Computed values

Formula; Symmetry; Theory; Result
SnO(SO4); C2/c; r2SCAN; "theoretical density 4.34 g/cc; decomposition energy ΔE_d (compound minus competing phases) 42 meV/atom; energy of cohesion 4.41 eV atom⁻¹"
CsLiWSe4; I-4; r2SCAN+rVV10; calculated bandgap energy 1.63 eV